Compound, Space group, Case, Method, Remark, Result
rhombohedral Fe2LaSi, "R3m, #160", -, LDA, -, density of states within about 0.4 eV of the Fermi level 0.982 states/eV per atom; spin polarisation near the Fermi level 3.85 %; largest spin moment on one atom 1.966 μB
rhombohedral ScYO3, "R3, #146", "Pb atom occupying a Sc lattice site (site 2 of 2), 1-in-8 replacement", r²SCAN+rVV10, -, substitution energy 7.33 eV
triclinic Pb3S2Te, "P-1, #2", "neutral vacancy on the Pb sublattice (next to 5 S and 1 Te), 24-atom cell, chemical potentials of the pure elements", LDA, doubtful: it includes the strain energy of another functional's geometry, formation energy 2.24 eV
tetragonal Nb4C5, "I4/m, #87", -, r2SCAN, -, formation energy -0.18 eV per atom
monoclinic Cu7Co, "P2_1/m, #11", "(0 1 0)-oriented surface, 3.7 Å thick", HSE06, doubtful: the result may have an error that comes from the set-up or the analysis, largest spin moment on one atom 2.188 μB
orthorhombic Al2CuIr, "Cmme, #67", "(1 1 0)-oriented surface, 8.6 Å thick", rev-vdW-DF2, -, work function 5.03 eV
rhombohedral ZnGaInO4, "R3m, #160", "Fe atom occupying a Zn lattice site, 1-in-4 replacement", mBEEF, "doubtful: the moment doesn't fit the electron count, so bands are partly filled on this k-mesh", net spin moment of the cell 4.33 μB; largest spin moment on one atom 3.797 μB
monoclinic Zn3Hg2S4Se, "Cm, #8", "(0 1 0)-oriented surface, 3.9 Å thick", BEEF-vdW, doubtful: it includes the strain energy of another functional's geometry, surface energy 0.26 J/m²
monoclinic CuCsAs, "C2/m, #12", "neutral vacancy on the As sublattice, 36-atom host supercell", PBEsol, -, density of states within about 0.4 eV of the Fermi level 0.556 states/eV per atom
ScHf5C6, -, "(010) film, about 10 Å thick ({110} on the underlying cubic axes), with Zr for the outermost Hf", PBEsol, -, work function 3.46 eV
orthorhombic Ta4Hf2Si3Ge, "Amm2, #38", -, AM05, -, density of states within about 0.4 eV of the Fermi level 0.309 states/eV per atom
monoclinic RhCoAs2, "P2_1/m, #11", "(0 1 0)-oriented surface, 7.0 Å thick", r²SCAN+rVV10, doubtful: it includes the strain energy of another functional's geometry, surface energy 1.51 J/m²
tetragonal Ir3Ti2Ca, "P4/mmm, #123", -, r2SCAN, -, theoretical band gap 0.00 eV
Y2Pd2Au, P4/mbm, -, PBEsol, -, volume 20.4 Å³ per atom
tetragonal Bi4PdRh, "P4/mmm, #123", "(1 0 1)-oriented surface, 11.6 Å thick", HSE12s, doubtful: it includes the strain energy of another functional's geometry, surface energy 0.57 J/m²
hexagonal Nb4C2SiGe, "P-6m2, #187", "P atom occupying a C lattice site, 1-in-8 replacement", vdW-DF, doubtful: it includes the strain energy of another functional's geometry, substitution energy 0.86 eV